DFT results

Calculations on interstitial Na in Na3Ga3Te2O12 in Ia-3d with r2SCAN meta-GGA yield a Na–host binding energy for a single guest atom of -0.17 eV, an intercalation voltage for one added Na atom of -0.17 V, an excess volume of the cell with one added Na atom over the pristine cell of 19.5 Å^3, a change in total magnetic moment of the cell on adding one Na atom of 0.00 Bohr magnetons and an insertion voltage of the first Na atom of -0.17 V.
With r2SCAN meta-GGA, we obtain for interstitial Na in Na7Y2(P3O10)(P2O7)2 in P2/c a Na–host binding energy for a single guest atom of -1.44 eV, an excess volume of the cell with one added Na atom over the pristine cell of 12.9 Å^3, an intercalation voltage for one added Na atom of -1.44 V, a change in total magnetic moment of the cell on adding one Na atom of 0.00 Bohr magnetons and an insertion voltage of the first Na atom of -1.44 V.